Computed values

Cu19Li8Na2 (P-3m1) was studied in r2SCAN+rVV10, where its density equals 5.32 g/cm^3, its E_hull (compound itself excluded from the hull) equals 54 meV per atom, its cohesive energy per atom equals 3.18 eV per atom and its electronic DOS g(EF) equals 0.31 per eV per atom. Within r2SCAN+rVV10, Hf4RbN5 (R-3m) is found to have a density of 10.98 g/cm^3, an E_hull (compound itself excluded from the hull) of 24 meV per atom, a cohesive energy per atom of 6.91 eV per atom and an electronic DOS g(EF) of 0.16 per eV per atom. SnYF7 (P21) was studied in rev-vdW-DF2, where its density equals 4.22 g/cm^3 and its E_hull (compound itself excluded from the hull) equals 8 meV per atom. Within r2SCAN+rVV10, wurtzite AlSb is found to have a density of 4.23 g/cm^3 and a cohesive energy per atom of 3.50 eV per atom. Experiment gives AlSb (F-43m) a density of 4.26 g/cm³ (300 K). Experiment gives AlSb (zincblende, F-43m) a cohesive energy of 3.3 eV per atom.